DFT results

Formula  Space group  Theory  Elastic Debye temperature θ_D [K]
ZrGe2  No. 11  PBEsol  414.7